DFT results

The band of the bend of OH bonded to Si (mixed with the Si-O stretch of OH bonded to Si; motion of the slab's own bonds; the lower in wavenumber of 2 such; 4 modes per cell) at the reacting site before the step O-MoOCl3* + NH3 → O-MoOCl2(NH2)* + HCl (earlier: MoOCl4 binds at O-H and loses Cl as HCl) on Q³ α-cristobalite SiO2(101) surface (4.9 SiOH nm⁻²) (computational cell 1.6 nm² in area) was studied in GGA-PBEsol (remark: not checked against measurements), where its surface-normal component of the infrared intensity per cell equals 110 km/mol.
Within r²SCAN+rVV10, the band of the Hf-N stretch of NH2 bonded to Hf (mixed with the antisymmetric Al-N stretch of NH bonded to three Al; one mode per cell) at the reacting site before the step N-H* + N-Hf(NH2)3* → (N)2Hf(NH2)2* + NH3 (earlier: HfCl4 binds at N-H and loses Cl as HCl, then NH3 replaces the grafted group's Cl with NH2, releasing HCl (three times)) on AlN(10-10) with 1 ML NH2 atop surface Al and 1 ML H atop surface N (one per site) (computational cell 0.9 nm² in area) (remark: not checked against measurements; less sure, as it couples to atoms that were held) is found to have a surface-normal component of the infrared intensity per cell of 10 km/mol.
Within GGA-PBEsol, the band of the antisymmetric N-H stretch of weakly hydrogen-bonded NH2 bonded to Si (3 modes per cell) at the reacting site before the step N-H* + Ru(EtCp)(dmpd) → N-Ru(EtCp)* + Hdmpd (dmpd = 2,4-dimethylpentadienyl) on NH2/NH-terminated β-Si3N4(0001) (6.0 NH2 nm⁻², 6.0 NH nm⁻²) (computational cell 1.5 nm² in area) (remark: not checked against measurements) is found to have a surface-normal component of the infrared intensity per cell of 23 km/mol.
Within GGA-PBEsol, the band of the bend of OH bonded to two Hf (the highest in wavenumber of 4 such; one mode per cell) at the reacting site after the step O-H* + O-Hf(OH)3* → (O)2Hf(OH)2* + H2O (earlier: HfCl4 binds at O-H and loses Cl as HCl, then H2O replaces the grafted group's Cl with OH, releasing HCl (three times)) on (-111) facet of monoclinic HfO2 hydroxylated to 2.3 terminal and 2.3 bridging OH sites per nm² (computational cell 1.3 nm² in area) (remark: not checked against measurements; the product may have lower forms) is found to have a surface-normal component of the infrared intensity per cell of 0.5 km/mol.
Within rev-vdW-DF2, the band of the scissor of NH2 bonded to Si (4 modes per cell) at the reacting site before the step N-H* + MoO2Cl2 → N-MoO2Cl* + HCl on Si(100)-2×1 saturated with one NH2 and one H per dimer (NH2 groups aligned on one side of the row) (computational cell 1.2 nm² in area) (remark: not checked against measurements) is found to have a surface-normal component of the infrared intensity per cell of 33 km/mol.
The band of the C-H stretch of CH bonded to two C and Ru (10 modes per cell) at the reacting site after the step RuCp2 → Ru(C5H5)* + C5H5* on Ru(0001) with hcp-site O at one-quarter-monolayer coverage in a (2×2) arrangement (computational cell 1.0 nm² in area) was studied in r²SCAN+rVV10 (remark: not checked against measurements; the product may have lower forms), where its surface-normal component of the infrared intensity per cell equals 3.0 km/mol.
The band of the wag of SiH2 bonded to two O (one mode per cell) at the reacting site after the step O-SiH2(NHtBu)* + H2O → O-SiH2(OH)* + tBuNH2 (earlier: SiH2(NHtBu)2 binds at O-H and loses NHtBu as tBuNH2) on amorphous InGaZnO4 with a surface OH density of 6.9 nm⁻² (computational cell 1.2 nm² in area) was studied in GGA-PBEsol (remark: not checked against measurements; one small patch, and a learned potential made the glass; the product may have lower forms), where its surface-normal component of the infrared intensity per cell equals 15 km/mol.
The band of the up-and-down vibration of H bonded to three Mo (mixed with the in-plane vibration of H bonded to three Mo; one mode per cell) at the reacting site before the step OMe* + H* → MeOH (earlier: MeOH dissociates at a bond to H) on Mo(110) with no preadsorbed species (computational cell 1.1 nm² in area) was studied in r²SCAN+rVV10 (remark: not checked against measurements), where its surface-normal component of the infrared intensity per cell equals 0.6 km/mol.
The band of the O-H stretch of hydrogen-bonded OH bonded to two Al (the lower in wavenumber of 2 such; one mode per cell) at the reacting site after the step O-H* + O-HfCl3* → (O)2HfCl2* + HCl (earlier: HfCl4 binds at O-H and loses Cl as HCl) on α-Al2O3(0001) (hydroxylated, bridging OH: 15.3 nm⁻²) (computational cell 1.4 nm² in area) was studied in rev-vdW-DF2 (remark: not checked against measurements; the product may have lower forms), where its surface-normal component of the infrared intensity per cell equals 98 km/mol.
Within r²SCAN+rVV10, the band of the Ge-H stretch of GeH bonded to Ge and two Si (one mode per cell) at the reacting site before the step O-H* + MoO2Cl2 → O-MoO2Cl* + HCl on Si0.5Ge0.5(100), with OH on each dimer's Si and H on its Ge, on alternate sides of the row (1.2 nm² cell) (remark: not checked against measurements; one random arrangement of the alloy) is found to have a surface-normal component of the infrared intensity per cell of 26 km/mol.